DFT results

GaN (wurtzite), Hf content 6.25% of cation sites, compensating cation vacancies 2.08% of cation sites, stress-free, Ga₄₄Hf₃N₄₈ SQS supercell, one configuration
functional: LDA
remark: not checked against measurements
low-frequency dielectric constant for E ⊥ c, clamped cell: 10.19
static dielectric tensor component ε33 at fixed strain: 11.54

glassy InGaZnO₄, In atom (bonded to 6 O at 2.12 to 2.52 Å), undefected host, quenched structure no. 6
functional: HSE06 on r2SCAN geometries
remark: such values missed their lab check, which had only other elements; a learned potential made the glass
¹¹⁵In nuclear quadrupole coupling constant (C_Q): -193 MHz